First-principles data

When the etch step Cl2(g) → Cl (held as an anion, near the surface but with no covalent bond to it) + Cl (on the site's own Si and its neighbour Si), with the surface's Si-Si (the named bond) parted (the first reaction of Cl2 near the Si-Si dimer bond of (*Ge)2(*SiCl)SiCl; Ge in place of two of the site's Si neighbours) on Si(100)-(2×1), with one Cl on each dimer atom (1.18 nm² cell) is calculated with HSE06-D3(BJ)//r2SCAN+rVV10 (remark: r2SCAN+rVV10 missed its lab check on barriers; another bond may react more easily), the intrinsic barrier from the adsorbed state is 0.79 eV, the saddle-point energy relative to the separated reactants is 0.60 eV, the E_b,rev is 0.61 eV and the overall barrier height, max(E_j − E_i) for state j after state i is 0.79 eV.
When the reaction Zn(CH3)2(g) → ZnCH3* + CH3* (dissociative adsorption; ZnCH3 goes to the P atom and CH3 to the In atom) at two bonded surface atoms (bare In and bare P) on clean (110) face of InP (periodic surface cell, 1.47 nm²) is calculated with ωB97M-V//r2SCAN+rVV10 (remark: r2SCAN+rVV10 missed its lab check on barriers), the forward reaction barrier from the adsorbed state is 0.45 eV, the ΔE_TS with reactants at infinite separation as reference is -0.51 eV, the energy barrier of the reverse step is 0.85 eV and the overall kinetic barrier (largest cumulative energy climb between any state and a later one) is 0.45 eV.
When the reaction GeH2(g) + H* → GeH3* (insertion in a surface bond) at a surface Ge atom on Ge(110)-H surface (periodic surface cell, 1.36 nm²) is calculated with HSE06-D3(BJ)//r2SCAN+rVV10 (remark: not checked against measurements), the forward reaction barrier from the adsorbed state is 0.10 eV, the ΔE_TS with reactants at infinite separation as reference is -0.93 eV and the energy barrier of the reverse step is 1.46 eV.
We ran HSE06-D3(BJ)//r2SCAN+rVV10 on the reaction Si-H* + SiH2Cl2 → Si-SiH2Cl* + HCl (ligand exchange on a hydrogen-ended surface) on Si0.5Ge0.5(100)-(2×1):H surface (one H per dimer atom) (periodic surface cell, 1.22 nm²) (remark: not checked against measurements; one random arrangement of the alloy) and found that its forward reaction barrier from the adsorbed state is 1.84 eV, its ΔE_TS with reactants at infinite separation as reference is 1.41 eV, its reverse barrier from the adsorbed products is 1.21 eV and its overall reaction barrier, maximum energy rise from any state to a subsequent state, including product desorption is 1.84 eV.
We ran optB88-vdW//r2SCAN+rVV10 on the reaction RuO4 → RuO4 (which only trades O with the surface, and is left with no bond to it) on amorphous SiO2 with 4.1 Si-CH3 per nm² (1.45 nm² cell) (remark: r2SCAN+rVV10 missed its lab check on barriers; a lower path may exist; a lower, reacted state exists; may include the release of crowding strain; one patch of a glass that a learned potential made; the saddle may be that of another motion; the slab may have a lower form) and found that its transition-state energy relative to the adsorbed state is 2.51 eV.
When the reaction [C2H5O]* + Ru(EtCp)2 → EtCp* + [C2H5O]Ru(EtCp) (Ru(EtCp)2 = bis(ethylcyclopentadienyl)ruthenium) at a full inhibitor layer of ethanol (bound by EtOH → C2H5O* + ½ H2; 6.7 per nm²), less one molecule per cell, on bare (100) face of TiN (simulation cell cross-section 1.78 nm²) is calculated with optB88-vdW//r2SCAN+rVV10 (remark: not checked against measurements; a lower path may exist; from a constrained structure, not a true saddle; its electronic state is in doubt), the transition-state energy relative to the adsorbed state is 6.13 eV.
We ran rev-vdW-DF2//r2SCAN+rVV10 on the etch step (*N)2SiF2 + H2S(g) → (*N)SiF2(SH) + *NH (H2S breaking the Si-N back bond; once the site has reacted with 1 HF; the site also has a dative bond to *NH2) on β-Si3N4(0001) slab capped with 6.0 NH2/nm² and 6.0 NH/nm² (supercell cross-section 1.50 nm²) (remark: r2SCAN+rVV10 missed its lab check on barriers) and found that its ΔE‡ relative to the adsorbed reactants is 2.80 eV, its saddle-point energy relative to the separated-reactant asymptote is 2.42 eV and its E_a (reverse) is 2.34 eV.
We ran r2SCAN+rVV10 on the reaction O-H* + O-SiH2(NEt2)* → (O)2SiH2* + HNEt2 (later ligand exchange; following O-H* + SiH2(NEt2)2 → O-SiH2(NEt2)* + HNEt2; the grafted Si is bonded to one O of the surface) on amorphous InGaZnO4 with 6.9 OH per nm² (1.16 nm² cell) (remark: this method missed its lab check on barriers; may be largely strain; one patch of a glass that a learned potential made) and found that its reaction barrier is 0.83 eV, its reverse barrier from the adsorbed products is 0.22 eV and its overall reaction barrier, maximum energy rise from any state to a subsequent state, including product desorption is 1.61 eV.
When the etch step (*C)3SiH + F(g) → (*C)3Si• + HF(g) (F• taking H) on 4H-SiC(0001), with one H on each top Si atom (0.98 nm² cell) is calculated with r2SCAN+rVV10 (remark: this method missed its lab check on barriers; a lower path may exist; no saddle was found; on the hexagonally stacked one of this polytype's two terraces; semilocal DFT tends to lower or remove radicals' barriers), the kinetic barrier from the starting point of the reaction pathway is 0.00 eV and the effective barrier (largest energy rise from an earlier to a later state along the pathway, including desorption) is 0.21 eV.
We ran r2SCAN+rVV10 on the ligand transfer O* + COCl2 → O-COCl* + Cl*, which hands Cl to a top Hf atom (originally bonded to 5 O) on clean a-HfO2 (1.19 nm^2 surface supercell) (remark: not checked against measurements; one patch of a glass that a learned potential made) and found that its intrinsic barrier from the adsorbed state is 0.41 eV, its saddle-point energy relative to the separated reactants is -0.70 eV and its E_b,rev is 2.63 eV.
When the reaction [C4H9O3P]H* + MoCl5 → [C4H9O3P]MoCl4* + HCl at a full inhibitor layer of butylphosphonic acid (bound by BuPO3H2 → PC4H10O3* + ½ H2; 5.9 per nm²) on bare molybdenum(110) (simulation cell cross-section 1.54 nm²) is calculated with optB88-vdW//r2SCAN+rVV10 (remark: not checked against measurements; from a constrained structure, not a true saddle; the adsorbed precursor is ionized, so this holds only at about one per cell), the transition-state energy relative to the adsorbed state is 5.03 eV.
When the reaction Ru(CO)3(tmm·H)* + H2 → Ru(CO)2(tmm·H)(H2)* + CO on amorphous Al2O3 substrate (OH density 7.2/nm²) after the Ru(tmm)(CO)3 precursor chemisorbs on O-H* without ligand loss to give O-Ru(CO)3(tmm·H)* (simulation cell cross-section 1.11 nm²) is calculated with optB88-vdW//r2SCAN+rVV10 (remark: not checked against measurements; a higher saddle may lie on the way; a lower path may exist; one patch of a glass that a learned potential made; the ligand could probably leave far faster unaided; the precursor's own reaction is doubtful; the saddle covers only part of the step; the saddle may be that of another motion; the slab has a lower form), the transition-state energy relative to the adsorbed state is 1.39 eV and the ΔE‡ relative to the separated reactants is 1.23 eV.
When the reaction Si-CH3 + NH3 → Si-NH2 + CH4 of one molecule with one Si-CH3 bond in hydrogenated amorphous silicon-carbon alloy (a-SiC:H) with 42 at.% H (model composition Si40C44H60) (for the bond with the lowest-energy transition state found) is calculated with r2SCAN on r2SCAN+rVV10 geometries (remark: barely checked against measurements; the glass is a bond-switching model; probably about 0.2 eV too low, to judge by coupled cluster on molecules), the activation energy relative to the molecule's lowest-energy state next to the bond is 2.03 eV.
When the reaction Hf(NMe2)4 → C8H23HfN4* + H* (by C-H scission; Hf(NMe2)4 = tetrakis(dimethylamido)hafnium) on bare (110) face of NiAl (simulation cell cross-section 0.92 nm²) is calculated with optB88-vdW//r2SCAN+rVV10 (remark: r2SCAN+rVV10 missed its lab check on barriers; crowded by its periodic images), the transition-state energy relative to the adsorbed state is 1.14 eV and the ΔE‡ relative to the separated reactants is -1.23 eV.
When the reaction Sb (second layer) + Ge (top layer) → Sb (top layer) + Ge (second layer) (direct exchange between the top two layers; the two bonded atoms swap places directly, with no adatom or vacancy to help) on unpassivated, adsorbate-free Ge(001) surface, 2×1 (periodic surface cell, 2.56 nm²) is calculated with rev-vdW-DF2//r2SCAN+rVV10 (remark: not checked against measurements; a bare dimer is flat rather than buckled in some state; the reference surface relaxed to a lower form), the reaction barrier is 0.85 eV, the energy barrier of the reverse step is 1.36 eV and the overall kinetic barrier (largest cumulative energy climb between any state and a later one) is 0.94 eV.
We ran rev-vdW-DF2//r2SCAN+rVV10 on the reaction O-H* + MoCl5 → O-MoCl4* + HCl on Cu2O(100) model of the Cu native oxide, with 5.6 bridging OH sites per nm² (simulation cell cross-section 1.43 nm²) (remark: r2SCAN+rVV10 missed its lab check on barriers; a lower path may exist; an electron probably moves on adsorption; includes a rearrangement of the surface) and found that its transition-state energy relative to the adsorbed state is 0.36 eV.